Calculations on Zr<sub>2</sub>Cr<sub>3</sub>Fe (Amm2) with DFT-PBE yield a largest spin moment on one atom of 1.060 μB.

Calculations on Al4P2AsSb (P-42m) with DFT-PBE yield a transverse speed of sound in a polycrystal of 3.500 km/s and an elastic Debye temperature of 403.3 K.

Calculations on BiSbSeTe<sub>2</sub> (R3m) with DFT (LDA) (remark: doubtful: it includes the strain energy of another functional's geometry) yield a formation energy of -0.2 eV/atom.

With DFT-PBE, we obtain for Pb2ZrTiO6 (I4/m) a calculated band gap of 2.1 eV.

With PET-OMAD-S (machine-learned potential), we obtain for zinc-blende ZnSe (F-43m) (-0.75% biaxial strain in the (110) plane) an energy relative to the unstrained cell of 0.916 meV/atom and a mean in-plane stress, positive in tension of -0.888 GPa.

Calculations on a nanosheet of ordered ScSbS<sub>1.5</sub>Te<sub>1.5</sub> with SCAN yield an electron affinity of 4.2 eV.

Calculations on CdInAlO<sub>4</sub> (R3m) with SevenNet-l3i5 (machine-learned potential) (remark: without LO-TO splitting) yield a highest zone-center phonon frequency of 653 cm-1.

Calculations on InBNP (P-6m2) with rVV10 (remark: doubtful) yield a hole mass (harmonic mean over directions) of 0.224 m_e.

Calculations on a nanosheet of ordered Sn<sub>0.5</sub>Ge<sub>0.5</sub>Se (in-plane strain: +4%, biaxial) with PBEsol+SOC yield a hole mass (harmonic mean over directions) of 0.319 m_e.

Calculations on K<sub>6</sub>HgTe<sub>4</sub> (P6<sub>3</sub>mc) with DFT-PBE yield a formation energy of -0.9 eV/atom.

Calculations on NbRuMo<sub>2</sub> (Fm-3m) with DFT-PBEsol yield a volume of 15 Å³/atom.

With DFT-PBE, we obtain for ordered Rb<sub>0.5</sub>K<sub>0.5</sub>TaO<sub>3</sub> (Amm2) a volume of 13 Å³/atom.

With DFT-r2SCAN, we obtain for PtHgSeTe (P4/mmm) a calculated band gap of 0.0 eV.

With WC, we obtain for ordered In<sub>0.5</sub>GaAl<sub>0.5</sub>O<sub>3</sub> (R3) (remark: doubtful) a hole mass (harmonic mean over directions) of 1.496 m_e.

With PET-OMat-S (machine-learned potential), we obtain for Zn3SSeTe (P3m1) ((0001) in-plane biaxial strain of -1.5%) an energy relative to the unstrained cell of 3.730 meV/atom and a mean in-plane stress, positive in tension of -1.693 GPa.

With DFT-PBEsol, we obtain for Ge<sub>2</sub>SiN<sub>4</sub> (R3m) ((11-20) plane strained biaxially by +1.5%) a lattice constant c of 14.18 Å, a density of 5.654 g/cm³, a mean distance to the nearest neighbour of 1.884 Å, a shortest distance from Ge to its first shell of neighbours of 1.880 Å, a longest distance from Ge to its first shell of neighbours of 2.034 Å and a strain normal to the (11-20) plane of -0.553 %.

Calculations on CoPt (Pmma) with EAM (force field) yield a lowest optical phonon at the zone centre (negative if imaginary) of 80.80 cm⁻¹.

Calculations on CuAl<sub>5</sub> (P-3m1) (lattice fixed to that of TiAl<sub>5</sub>) with PET-MAD-S 1.6 (machine-learned potential) yield an elastic constant C44 of 7.47 GPa, a Poisson's ratio (Hill average) of 0.404, a longitudinal speed of sound in a polycrystal of 5.181 km/s, a transverse speed of sound in a polycrystal of 2.084 km/s and an elastic Debye temperature of 277.9 K.

Calculations on Co<sub>2</sub>PtNi (C2/m) with DFT-PBEsol yield a formation energy of 0.0 eV/atom.

With SevenNet-0+D3(BJ) (machine-learned potential), we obtain for Ru<sub>2</sub>SnSeS<sub>2</sub> (Pc) ((010) plane strained biaxially by -1%) an energy relative to the unstrained cell of 1.172 meV/atom and a mean in-plane stress, positive in tension of -1.093 GPa.

Calculations on half-Heusler LiZnAs (F-43m) with vdW-DF-C09 yield a shear modulus (Hill average) of 42.59 GPa, a Young's modulus (Hill average) of 104.9 GPa, an elastic constant C11 of 112.7 GPa, an elastic constant C12 of 41.34 GPa and an elastic constant C44 of 47.95 GPa.

With PET-OMat-S (machine-learned potential), we obtain for Co<sub>3</sub>Ni<sub>3</sub>Cd<sub>2</sub>N<sub>2</sub> (Pmmm) (+3% axial strain in the [100] direction) an energy relative to the unstrained cell of 6.651 meV/atom and a uniaxial stress, positive in tension of 6.094 GPa.

Calculations on ordered SnHf<sub>0.5</sub>Ti<sub>0.5</sub>O<sub>3</sub> (P4/mmm) with MACE-MPA-0 (machine-learned potential) yield a volume of 13 Å³/atom.

Calculations on Nb<sub>2</sub>O<sub>5</sub> (P2<sub>1</sub>/m) (+2.4% axial strain in the [100] direction) with GLLB-SC yield a calculated band gap of 4.9 eV. Measurements on unstrained Nb2O5 (amorphous) find a band gap of 3.4 eV.

With DFT-PBEsol, we obtain for HfNbTi<sub>2</sub>Si<sub>4</sub> (Pmmm) ((100) plane strained biaxially by +0.75%) a lattice constant a of 3.598 Å, a lattice constant b of 4.489 Å, a lattice constant c of 7.628 Å, a density of 6.463 g/cm³, a mean distance to the nearest neighbour of 2.595 Å and a shortest distance from Hf to its first shell of neighbours of 2.688 Å.

Calculations on MnFe<sub>2</sub>Ni<sub>9</sub> (Cmmm) ((001) plane strained biaxially by +0.8%) with DFT-PBEsol yield a net magnetic moment of 1.2 μB/atom.

With PBE+D3(BJ)+SOC, we obtain for SnS<sub>2</sub> (I-42d) (remark: doubtful: it includes the strain energy of another functional's geometry) a formation energy of -0.4 eV/atom. Measurements on SnS2 (hexagonal, P-3m1) find a formation enthalpy of -153.6 kJ/mol (298.15 K).

With DFT-PBE, we obtain for InGaN2 (P3m1) a bulk modulus of 140 GPa.

Calculations on Ag<sub>2</sub>Cu<sub>3</sub>NiSn<sub>2</sub> (Pm) with PET-OMat-S (machine-learned potential) yield a lowest optical phonon at the zone centre (negative if imaginary) of 48.20 cm⁻¹.

Calculations on WCoAs (P4/nmm) with DFT-r2SCAN (remark: doubtful: it includes the strain energy of another functional's geometry) yield a formation energy of 0.2 eV/atom.

With Stillinger-Weber (force field), we obtain for ordered CdS<sub>0.25</sub>Se<sub>0.75</sub> (Cm) (+3% axial strain along [010] at fixed cross-section) an energy relative to the unstrained cell of 7.392 meV/atom and a uniaxial stress, positive in tension of 2.867 GPa.

Calculations on a nanosheet of ordered GeS<sub>0.5</sub>Se<sub>0.5</sub> (in-plane strain: +4.8%, biaxial) with HSE06@PBE yield a calculated band gap of 2.1 eV.